Computed values

Calculations on NiCu2F6 [P21/c, no. 14] with r2SCANh yield a calculated minimum direct band gap of 3.00 eV and a calculated density of 4.96 g/cm³. With r2SCAN, we obtain for Cs3Ru2O8 [R-3m] a calculated density of 4.42 g/cm³, a decomposition energy ΔEd (compound minus competing phases) of -24 meV per atom, a crystal binding energy relative to isolated atoms of 4.28 eV per atom and a density of states at the Fermi level of 0.70 per eV per atom. With r2SCAN, we obtain for Hg2Ag2Na8S7 [Fmm2, no. 42] a volume of 23 Å³/atom. With r2SCAN+rVV10, we obtain for stibiocolumbite (NbSbO4) a calculated density of 5.77 g/cm³, a decomposition energy ΔEd (compound minus competing phases) of -36 meV per atom and a crystal binding energy relative to isolated atoms of 5.84 eV per atom. When it is measured, the density is 5.728 g/cm³ (stibiocolumbite, calculated from X-ray cell). Calculations on MoTiBr6 [P42/m, no. 84] (transition: Néel) with r2SCAN+U linear response yield a mean-field Néel temperature T_N from linear-response theory of 458 K, a θCW (linear response) of -180 K and an energy width of the spin-wave dispersion from a linear-response (LR) calculation of 307 meV. Calculations on PdNiO2 [P63/mmc, no. 194] with r2SCAN yield a volume of 11 Å³/atom. Calculations on Al2Rh [Fm-3m, no. 225] with r2SCAN yield a K0 of 136 GPa. Calculations on wurtz-stannite CdCu2SiSe4 with r2SCAN+rVV10 yield a calculated density of 5.48 g/cm³, a decomposition energy ΔEd (compound minus competing phases) of -1 meV per atom and a crystal binding energy relative to isolated atoms of 3.61 eV per atom.